A neutral scandium vacancy (V_Sc) (4-fold site) in scandium silicide (Sc3Si2) in P4/mbm, tetragonal (supercell size: 30 atoms) was studied in LDA, where its electronic density of states near the Fermi level (within about 0.4 eV) equals 0.926 states/eV per atom. A platinum atom occupying an iridium lattice site (Pt_Ir) (14-fold site) in intermetallic Zr3Ir4 in R-3, rhombohedral (substitution level 1/16) was studied in HSE06, where its electronic density of states near the Fermi level (within about 0.4 eV) equals 0.433 states/eV per atom. Within SOGGA, elemental gallium (Ga) in Cmcm, orthorhombic is found to have an electronic density of states near the Fermi level (within about 0.4 eV) of 0.356 states/eV per atom. Within HSE06, Ti2SiMoC4 in P3m1, trigonal is found to have an electronic density of states near the Fermi level (within about 0.4 eV) of 0.277 states/eV per atom. Within r²SCAN+D3(BJ)-ATM, a neutral native nitrogen interstitial (N_i) in Hf4ZnN2S in P-6m2, hexagonal (supercell size: 32 atoms) is found to have an electronic density of states near the Fermi level (within about 0.4 eV) of 0.271 states/eV per atom. La6As2P3Se in P-1, triclinic was studied in HISS, where its electronic density of states near the Fermi level (within about 0.4 eV) equals 0.180 states/eV per atom. Within r²SCAN, a neutral gold-on-germanium antisite defect (Au_Ge) (site 2 of 3) in calcium iridium gold germanide (Ca2Ir3AuGe4) in P-4m2, tetragonal (supercell size: 30 atoms) (remark: doubtful: the average over energy may be far from the value at the Fermi level itself, and can even change the other way) is found to have an electronic density of states near the Fermi level (within about 0.4 eV) of 0.543 states/eV per atom. Within PBEsol, Cd substituting for In (next to 1 Ag, 6 In and 4 Ni) in Ni5AgIn9 in P31m (5.56% Cd) is found to have an electronic density of states near the Fermi level (within about 0.4 eV) of 0.328 states/eV per atom.